Calculated properties

* SnSeTe [P3m1], +2% biaxial strain in the (0001) plane: PBE+D3(BJ) average DOS within approximately ±0.2 eV of the Fermi level 0.522 states/eV per atom, ⟨vF⟩ 7.528 10⁵ m/s, strain energy per atom 3.689 meV/atom, mean biaxial stress (tension positive) 1.107 GPa
* MoZrSe4, free-standing 2D crystal, on the lattice of MoReSe4: rev-vdW-DF2 average DOS within approximately ±0.2 eV of the Fermi level 0.704 states/eV per atom
* Co3Pt2Cu3 [P4mm]: GGA-PBEsol average DOS within approximately ±0.2 eV of the Fermi level 0.893 states/eV per atom, electron spin polarization in an energy window around EF -54.04 %, maximum atom-resolved spin moment 1.715 Bohr magnetons
* Zr3Ag [Pm-3m], -1.5% biaxial strain in the (001) plane, other dimensions held: AM05 average DOS within approximately ±0.2 eV of the Fermi level 1.259 states/eV per atom, ⟨vF⟩ 2.942 10⁵ m/s, strain energy per atom 6.284 meV/atom, mean biaxial stress (tension positive) -3.699 GPa
* Ge2V2O5 [P-3m1]: rev-vdW-DF2 average DOS within approximately ±0.2 eV of the Fermi level 0.445 states/eV per atom, electron spin polarization in an energy window around EF 64.13 %, maximum atom-resolved spin moment 1.105 Bohr magnetons
* SnGe3 [R3m], -0.5% uniaxial strain along [11-20]: GGA-PBEsol average DOS within approximately ±0.2 eV of the Fermi level 0.065 states/eV per atom, strain energy per atom 0.184 meV/atom, σ (uniaxial, tension positive) -0.435 GPa
* VRuSi [F-43m], on the lattice of VNiSi: vdW-DF2 average DOS within approximately ±0.2 eV of the Fermi level 1.309 states/eV per atom, ⟨vF⟩ 2.621 10⁵ m/s
* NbTiV2Si4 [Pmmm], +1% biaxial strain in the (010) plane: GGA-PBEsol average DOS within approximately ±0.2 eV of the Fermi level 0.703 states/eV per atom, mean biaxial stress (tension positive) 3.106 GPa
* Ti2Ga2SnGe [P4mm], +1% uniaxial strain along [110], other dimensions held: DFT-LDA average DOS within approximately ±0.2 eV of the Fermi level 0.670 states/eV per atom
* Hf3Co3Ge2Si [P-62m]: GGA-PBEsol average DOS within approximately ±0.2 eV of the Fermi level 0.701 states/eV per atom, electron spin polarization in an energy window around EF 0.83 %
* Mn6In2CN [P4/mmm], -1.5% biaxial strain in the (001) plane: DFT-LDA average DOS within approximately ±0.2 eV of the Fermi level 0.869 states/eV per atom, electron spin polarization in an energy window around EF -28.25 %, maximum atom-resolved spin moment 1.224 Bohr magnetons
* MgAgCu [Imma]: AM05 average DOS within approximately ±0.2 eV of the Fermi level 0.390 states/eV per atom
* Ag2NiSn [Fm-3m], at 12 GPa: r2SCAN+rVV10 average DOS within approximately ±0.2 eV of the Fermi level 0.414 states/eV per atom, ⟨vF⟩ 7.925 10⁵ m/s
* Ni2Si (dinickel silicide) [P-62m], at 5 GPa: PBE+rVV10L average DOS within approximately ±0.2 eV of the Fermi level 0.385 states/eV per atom
* TiWAl2 [Pmmm]: revPBE average DOS within approximately ±0.2 eV of the Fermi level 0.512 states/eV per atom, ⟨vF⟩ 4.158 10⁵ m/s
* corundum V2O3 [R-3c]: GGA-PBE (remark: doubtful) average DOS within approximately ±0.2 eV of the Fermi level 0.266 states/eV per atom, electron spin polarization in an energy window around EF 30.83 %